Simulation summary

monoclinic manganese(III) sulfate (Mn2(SO4)3) (P21/c, monoclinic); r²SCAN+U; shear elastic modulus 33.9 GPa; elastic modulus (E) 85.3 GPa; Poisson's coefficient ν 0.26; crystallographic density Dx 3.22 g/cm³; bulk modulus B 55.0 GPa; universal elastic anisotropy index 0.51; vs experiment: Mn2(SO4)3 (phase not stated): density = 3.24 g/cm³ (given as specific gravity)
monoclinic As2GeSeY4 (P2/m, monoclinic); r²SCAN; shear elastic modulus 51.7 GPa; elastic modulus (E) 127 GPa; Poisson's coefficient ν 0.23; crystallographic density Dx 5.50 g/cm³; bulk modulus B 77.4 GPa; universal elastic anisotropy index 0.58
sulvanite-type Cu3NbTe4; r²SCAN+rVV10; shear elastic modulus 25.1 GPa; elastic modulus (E) 61.8 GPa; Poisson's coefficient ν 0.23; crystallographic density Dx 6.40 g/cm³; bulk modulus B 38.1 GPa; universal elastic anisotropy index 0.00
orthorhombic Cr2IrRh (Pmm2, orthorhombic); r²SCAN; shear elastic modulus 117 GPa; elastic modulus (E) 294 GPa; Poisson's coefficient ν 0.26; crystallographic density Dx 12.3 g/cm³; bulk modulus B 203 GPa; universal elastic anisotropy index 0.31
Nb3Ru3Ir2 (Pmmm); r²SCAN; shear elastic modulus 107 GPa; elastic modulus (E) 285 GPa; Poisson's coefficient ν 0.33; crystallographic density Dx 13.1 g/cm³; bulk modulus B 276 GPa; universal elastic anisotropy index 0.62
monoclinic CuF8H2K2 (P21/c, monoclinic); r²SCAN; shear elastic modulus 11.5 GPa; elastic modulus (E) 28.7 GPa; Poisson's coefficient ν 0.25; crystallographic density Dx 2.84 g/cm³; bulk modulus B 18.1 GPa; universal elastic anisotropy index 0.83
orthorhombic Ca3Ir2Zn9 (Immm, orthorhombic); r²SCAN; shear elastic modulus 33.8 GPa; elastic modulus (E) 88.0 GPa; Poisson's coefficient ν 0.30; crystallographic density Dx 7.30 g/cm³; bulk modulus B 72.3 GPa; universal elastic anisotropy index 0.71
trigonal Al2C2Cr3V (P3m1, trigonal); r²SCAN; shear elastic modulus 133 GPa; elastic modulus (E) 311 GPa; Poisson's coefficient ν 0.17; crystallographic density Dx 5.16 g/cm³; bulk modulus B 158 GPa; universal elastic anisotropy index 0.01
orthorhombic RuSc2Zr (Imm2, orthorhombic); r²SCAN; shear elastic modulus 54.6 GPa; elastic modulus (E) 137 GPa; Poisson's coefficient ν 0.25; crystallographic density Dx 5.76 g/cm³; bulk modulus B 91.8 GPa; universal elastic anisotropy index 0.16
orthorhombic Au3Ba6O (Cmc21, orthorhombic); r²SCAN; shear elastic modulus 8.5 GPa; elastic modulus (E) 22.6 GPa; Poisson's coefficient ν 0.33; crystallographic density Dx 6.01 g/cm³; bulk modulus B 22.7 GPa; universal elastic anisotropy index 0.54
triclinic Ba2O8Se3 (P-1, triclinic); r²SCAN; shear elastic modulus 11.1 GPa; elastic modulus (E) 29.1 GPa; Poisson's coefficient ν 0.31; crystallographic density Dx 4.25 g/cm³; bulk modulus B 23.7 GPa; universal elastic anisotropy index 1.6
Y2Au4InAl3 (P-4m2); r²SCAN; shear elastic modulus 31.8 GPa; elastic modulus (E) 86.8 GPa; Poisson's coefficient ν 0.37; crystallographic density Dx 9.50 g/cm³; bulk modulus B 107 GPa; universal elastic anisotropy index 0.32